When a sheet of tantalum tin selenide (TaSnSe<sub>4</sub>) in P2/m, No. 10 (N = 4 layers) is calculated with LDA, the electron work function is 5.54 eV.
When a Bi substitutional on Pd (site 2 of 3) in palladium selenide (PdSe) in P4<sub>2</sub>/m, No. 84 (site fraction 1/16) is calculated with PBE (remark: doubtful: the average over energy may be far from the value at the Fermi level itself, and can even change the other way), the near-Fermi-level density of states (DOS, window half-width ≈ 0.4 eV) is 0.263 states/eV per atom.